SevenNet-l3i5+D3(BJ) (machine-learned potential) predicts that Cd1 S5 Sr4 (space group I4/mmm) has an enthalpy of formation of -1.9 eV per atom.
vdW-DF3-opt1 predicts that Pt3 S3 Se5 Ti1 (space group Pm) (remark: doubtful: it includes the strain energy of another functional's geometry) has an enthalpy of formation of -0.6 eV per atom.
LAK predicts that MoRuNi2 (space group I4/mmm) has an enthalpy of formation of 0.1 eV per atom.
r2SCAN predicts that C5 Si3 (space group Cm) has an enthalpy of formation of 0.1 eV per atom.
SevenNet-0 (machine-learned potential) predicts that Al4 Ni5 Si1 (space group P4/mmm) has an enthalpy of formation of -0.6 eV per atom.
rev-vdW-DF2 predicts that Al1 Co1 Zn1 Zr1 (space group F-43m) has an enthalpy of formation of -0.4 eV per atom.
PBEsol predicts that Zn3CdO4 (space group P-43m) has an enthalpy of formation of -1.3 eV per atom.
r2SCAN+rVV10 predicts that SrAgIn (space group Imm2) has an enthalpy of formation of -0.5 eV per atom.
LDA gives CsCdP (space group P-6m2) an enthalpy of formation of -0.4 eV per atom.
r2SCAN gives Sb1 Zn7 (space group P-6m2) an enthalpy of formation of 0.2 eV per atom.
HSE06 gives Br3 Cl1 Cs1 Cu2 Tl1 (space group P1) an enthalpy of formation of -1.0 eV per atom.
PBEsol gives Hg2 Mg1 S4 Sn1 (space group Cm) an enthalpy of formation of -0.5 eV per atom.
PBEsol gives rhombohedral LaGaO3 (space group R-3c) an enthalpy of formation of -2.8 eV per atom.
r2SCAN gives Al2 S2 Se3 Zn2 (space group P-3m1) (remark: doubtful: it includes the strain energy of another functional's geometry) an enthalpy of formation of -0.9 eV per atom.
r2SCAN gives Nb3Rh (space group Fm-3m) an enthalpy of formation of -0.2 eV per atom.
MACE-MPA-0 (machine-learned potential) gives Ca1 Ge2 O7 Zr1 (space group C2) an enthalpy of formation of -2.6 eV per atom.
PET-OMAD-S (machine-learned potential) predicts that C1 Ge1 Si6 Sn4 (space group P1) has an enthalpy of formation of 0.2 eV per atom.
r2SCAN gives Cd4 Mg2 S5 Se1 (space group Pmm2) an enthalpy of formation of -1.0 eV per atom.
SevenNet-0 (machine-learned potential) predicts that Ru1 W7 (space group C2/m) has an enthalpy of formation of 0.0 eV per atom.
rVV10 gives Mo1 S8 Sn1 Ti1 V1 (space group P2/m) an enthalpy of formation of -0.8 eV per atom.
r2SCAN gives Ni1 Sc2 Zn1 (space group Fm-3m) an enthalpy of formation of -0.4 eV per atom.
MACE-MPA-0 (machine-learned potential) predicts that C1 Ge3 Pb1 Si3 (space group R3m) has an enthalpy of formation of 0.3 eV per atom.
MACE-MPA-0 (machine-learned potential) predicts that palladium silicide (space group Fm-3m) has an enthalpy of formation of -0.6 eV per atom. In experiments on Pd2Si (P-62m), the formation enthalpy is -240 kJ/mol, or -0.828 eV/atom (298 K).
HSE06 predicts that magnesium metavanadate (space group C2/m) has an enthalpy of formation of -2.5 eV per atom. Measurements on it find a formation enthalpy of -2208.3 kJ/mol, or -2.5431 eV/atom (298 K).